{"compound": "baddeleyite (zirconia)", "system": "Mo interstitial", "method": "hybrid DFT (HSE06)", "distance from the Mo atom to its nearest neighbour, O (charge +6) [Å]": 1.82, "distance from the Mo atom to its nearest neighbour, O (charge +5) [Å]": 1.87, "distance from the Mo atom to its nearest neighbour, O (charge +4) [Å]": 1.96, "distance from the Mo atom to its nearest neighbour, O (charge +3) [Å]": 2.03, "distance from the Mo atom to its nearest neighbour, O (charge +2) [Å]": 2.05, "distance from the Mo atom to its nearest neighbour, O (charge +1) [Å]": 2.09}
{"compound": "Cl-terminated Si0.5Ge0.5(100)-(2×1) with one Cl per dimer atom", "system": "etch step (*Ge)(*Si)(*SiCl)GeCl + Cl2(g) → (*Si)(*SiCl)GeCl2 + *GeCl (Cl2 breaking the Ge-Ge back bond), at the Ge that starts bonded to Cl at 2.16, Si at 2.40, Si at 2.47 and Ge at 2.44 Å, whose 2.44 Å bond breaks, 1.22 nm² cell", "method": "r2SCAN+rVV10", "remark": "this method missed its lab check on barriers; a lower path may exist; one random arrangement of the alloy", "activation barrier (from the adsorbed state) [eV]": 1.18, "transition-state energy (relative to the separated reactants) [eV]": 0.98, "reverse barrier [eV]": 2.35, "overall barrier (largest rise from any state to a later one) [eV]": 1.18}